Simulation summary

Task: estimate the DFT (PBE) result for hafnium zirconate (space group No. 4).
Answer: electron effective mass m* 1.52 m₀

Q: What does GLLB-SC give for PbZrO2Se (space group No. 99) (-1% isotropic strain within the (100) plane) (remark: doubtful)?
A: The electron effective mass m* is 0.71 m₀.

Q: What does DFT (PBE) give for Pb5STe4 (space group No. 139) (+2.25% shear, axes [001] and [100]) (remark: doubtful)?
A: The electron effective mass m* is 0.17 m₀.

Q: What does r2SCAN meta-GGA give for InGa2AlO6 (space group No. 146) (+3.38% shear, axes [0001] and [11-20])?
A: The electron effective mass m* is 0.27 m₀.

Task: estimate the MS2 result for CdZn5S4Se2 (space group No. 156).
Answer: electron effective mass m* 0.16 m₀

Task: estimate the PBEsol+U result for ScBi2FeO6 (space group No. 146) (+2% (0001) biaxial strain, out-of-plane dimension fixed) (remark: doubtful).
Answer: electron effective mass m* 3.20 m₀

Task: estimate the DFT (PBE) result for HfSiC2 (space group No. 186).
Answer: electron effective mass m* 0.32 m₀

Q: What does r2SCAN+rVV10 give for a two-dimensional crystal of Sn3Ge5S3Se5?
A: The electron effective mass m* is 0.33 m₀.

Q: What does DFT (PBEsol) give for HgGeSe2 (space group No. 31) (+1.2% isotropic strain within the (001) plane) (remark: doubtful: the k-points may have missed a band edge, or a crossing of bands)?
A: The electron effective mass m* is 0.31 m₀.

Task: estimate the rSCAN result for CsRbF2 (space group No. 123).
Answer: electron effective mass m* 0.43 m₀

Q: What does DFT (PBEsol) give for a sheet of MoTe2 (remark: doubtful)?
A: The electron effective mass m* is 0.57 m₀.

Q: What does r2SCAN meta-GGA give for SrAl2SnO6 (space group I-42m)?
A: The electron effective mass m* is 0.37 m₀.

Task: estimate the GFN1-xTB (tight binding) result for WMoS2Se2 (space group No. 156) (+1.5% (0001) biaxial strain, out-of-plane dimension fixed).
Answer: electron effective mass m* 0.88 m₀

Q: What does DFT (PBE) give for TaNbO5 (space group No. 6) (+3% (001) biaxial strain, out-of-plane dimension fixed) (remark: doubtful)?
A: The electron effective mass m* is 0.47 m₀.

Task: estimate the r2SCAN meta-GGA result for bismuth orthoniobate (space group No. 115) (remark: doubtful).
Answer: electron effective mass m* 0.76 m₀

Q: What does DFT (PBE) give for tetragonal barium dioxide (-1.5% uniaxial deformation along [110])?
A: The electron effective mass m* is 0.59 m₀.

Task: estimate the r2SCAN meta-GGA result for Ba3B2As4 (space group No. 19) (P = 8 GPa).
Answer: electron effective mass m* 0.42 m₀

Q: What does DFT (PBEsol) give for cadmium pyroantimonate (space group No. 227) (+1% uniaxial deformation along [001]) (remark: doubtful: the differences between the cells may be largely numerical noise or rounding)?
A: The electron effective mass m* is 0.18 m₀.

Q: What does DFT (PBEsol) give for Mg2GeO4 (space group Fd-3m) (+2% biaxial strain in the (110) plane, other dimensions held)?
A: The electron effective mass m* is 0.30 m₀.

Task: estimate the GLLB-SC result for InGaN2 (space group No. 156) (+1% uniaxial deformation along [0001]).
Answer: electron effective mass m* 0.09 m₀

Q: What does GLLB-SC give for InAlN2 (space group P3m1)?
A: The electron effective mass m* is 0.19 m₀.

Q: What does DFT (PBE) give for BaZnOSe (space group No. 6) (-1.5% isotropic strain within the (001) plane)?
A: The electron effective mass m* is 0.37 m₀.

Q: What does MS2 give for SnSiO4 (space group No. 5) (+2% uniaxial deformation along [001])?
A: The electron effective mass m* is 0.63 m₀.

Task: estimate the r2SCAN+D3(BJ) result for dilithium trisulfide (space group No. 36).
Answer: electron effective mass m* 0.62 m₀